DFT results

According to HSE06 on r2SCAN geometries, an In atom (bonded to 6 O; 2.59 Å from the defect) at an O vacancy holding two H (charge +2; as one H on metal and a hydroxyl; the missing O was bonded to 2 In and 2 Zn; nearest metals Zn at 1.7 Å, Zn at 1.9 Å, In at 2.9 Å, In at 3.4 Å and Ga at 3.5 Å) in amorphous InGaZnO4 generated with a cooling rate of 270 K/ps (remark: such values missed their lab check, which had only other elements; a learned potential made the glass; includes a lasting rearrangement of the glass) has a ¹¹⁵In NQCC (C_Q) of -115 MHz. At the r²SCAN level, an In atom (bonded to 6 O; to 5 O without the defect; 2.67 Å from the defect) at interstitial H (charge +1; as a hydroxyl; nearest metals In at 2.6 Å, In at 2.7 Å, In at 2.8 Å, In at 2.9 Å and In at 3.0 Å) in amorphous In-Ga-O with In:Ga = 3:1 (remark: such values missed their lab check, which had only other elements; a learned potential made the glass; includes a lasting rearrangement of the glass) shows a ¹¹⁵In NQCC (C_Q) of -185 MHz and an asymmetry parameter of the nuclear quadrupole interaction of 0.55. At the LAK on r2SCAN geometries level, an In atom (neighbours O at 2.10, 2.16, 2.16, 2.27 and 2.36 Å; H at 1.84 Å; nearest metal Ga at 2.85 Å; 1.84 Å from the defect) at an O vacancy holding two H (charge 0; as two H on metals; the missing O was bonded to 3 In and 1 Zn; nearest metals Zn at 2.1 Å, In at 2.2 Å, In at 2.3 Å, In at 2.5 Å and Zn at 3.1 Å) in amorphous 4:2:3 indium-gallium-zinc oxide (remark: such values missed their lab check, which had only other elements; a learned potential made the glass) shows a ¹¹⁵In NQCC (C_Q) of -262 MHz and an asymmetry parameter of the nuclear quadrupole interaction of 0.86. At the LAK on r2SCAN geometries level, an In atom (bonded to 6 O; 2.80 Å from the defect) at interstitial H (charge +1; as a hydroxyl; nearest metals Zn at 2.3 Å, In at 2.6 Å, In at 2.8 Å, Ga at 2.8 Å and Zn at 3.3 Å) in amorphous In-Ga-Zn oxide (In:Ga:Zn = 1:1:2) (remark: such values missed their lab check, which had only other elements; a learned potential made the glass) shows a ¹¹⁵In NQCC (C_Q) of 295 MHz.